Calculated properties

Task: estimate the r2SCAN+rVV10 result for AlSi3C3NF in P-3m1.
Answer: net magnetic moment 0.00 μB per atom

Q: What does r2SCAN meta-GGA give for NaCuP2O6 in C2/c?
A: The net magnetic moment is 0.00 μB per atom.

Q: What does r2SCAN meta-GGA give for triclinic OsAs2Se in #1?
A: The net magnetic moment is 0.00 μB per atom.

Q: What does r2SCAN meta-GGA give for orthorhombic YScAl in #62?
A: The net magnetic moment is 0.00 μB per atom.

Q: What does HSE06 hybrid DFT give for monoclinic Rb3BO4 in #14?
A: The net magnetic moment is 0.00 μB per atom.

Task: estimate the r2SCAN+rVV10 result for Ti15S28 in P-3.
Answer: net magnetic moment 0.00 μB per atom

Task: estimate the r2SCAN+rVV10 result for cubic MgZn3Te4 in #215.
Answer: net magnetic moment 0.00 μB per atom

Task: estimate the r2SCAN+rVV10 result for monoclinic LiMgMnIn13GaAs16 in #5.
Answer: net magnetic moment 0.12 μB per atom

Task: estimate the HSE06 hybrid DFT result for Cu6Hg3Sb4S12 in R3.
Answer: net magnetic moment 0.00 μB per atom

When Co2CrAl (Fm-3m) is measured, the saturation moment per atom is 0.388 μB (ground state).
Q: What does r2SCAN meta-GGA give for full-Heusler Co2CrAl?
A: The net magnetic moment is 0.75 μB per atom.

Q: What does r2SCAN+D4 give for trigonal Bi2Te in #164?
A: The net magnetic moment is 0.00 μB per atom.

Task: estimate the r2SCAN meta-GGA result for tetragonal KFe10Ge4As in #83.
Answer: net magnetic moment 1.63 μB per atom

Task: estimate the HSE06 hybrid DFT result for cubic germanium nitride in #220.
Answer: net magnetic moment 0.00 μB per atom

Task: estimate the r2SCAN meta-GGA result for hexagonal dicobalt germanide.
Answer: net magnetic moment 0.00 μB per atom

Q: What does r2SCAN+rVV10 give for tetragonal lanthanum vanadate in #88?
A: The net magnetic moment is 0.00 μB per atom.

Q: What does r2SCAN meta-GGA give for SnGeTeS in R3m?
A: The net magnetic moment is 0.00 μB per atom.

Task: estimate the r2SCAN meta-GGA result for CaIn2Pb4 in P-1.
Answer: net magnetic moment 0.00 μB per atom

Task: estimate the r2SCAN meta-GGA result for hexagonal KC6 in #194.
Answer: net magnetic moment 0.00 μB per atom

Q: What does r2SCAN meta-GGA give for triclinic La5Al3Ti3O18 in #2?
A: The net magnetic moment is 0.00 μB per atom.

Q: What does r2SCAN meta-GGA give for WC-type TaC in P-6m2?
A: The net magnetic moment is 0.33 μB per atom.

Task: estimate the r2SCAN meta-GGA result for trigonal HfZr3Fe6Al2 in #156.
Answer: net magnetic moment 0.00 μB per atom

Task: estimate the r2SCAN meta-GGA result for tetragonal InAlP2 in #115.
Answer: net magnetic moment 0.00 μB per atom

Task: estimate the r2SCAN meta-GGA result for rhombohedral Al12O17 in #160.
Answer: net magnetic moment 0.00 μB per atom

Task: estimate the r2SCAN meta-GGA result for hexagonal Sc6RuSn2 in #189.
Answer: net magnetic moment 0.11 μB per atom

Task: estimate the r2SCAN+rVV10 result for orthorhombic Sc3ZrGaSi2Te in #63 (remark: the magnetic order is undecided).
Answer: net magnetic moment 0.03 μB per atom

Q: What does r2SCAN meta-GGA give for orthorhombic LaPt in #62?
A: The net magnetic moment is 0.00 μB per atom.

Q: What does r2SCAN+rVV10 give for hexagonal lutetium bismuthide in #194?
A: The net magnetic moment is 0.00 μB per atom.

Task: estimate the r2SCAN+rVV10 result for GdSnI8O23Cl in P1 (remark: the magnetic order is undecided).
Answer: net magnetic moment 0.21 μB per atom

Task: estimate the r2SCAN meta-GGA result for cubic NbCu3Po4 in #215.
Answer: net magnetic moment 0.00 μB per atom

Q: What does r2SCAN meta-GGA give for cubic zirconium nitride?
A: The net magnetic moment is 0.00 μB per atom.

Task: estimate the r2SCAN meta-GGA result for hexagonal Th6PtCd2 in #189.
Answer: net magnetic moment 0.00 μB per atom

Q: What does r2SCAN meta-GGA give for ScAuSi in P-6m2?
A: The net magnetic moment is 0.00 μB per atom.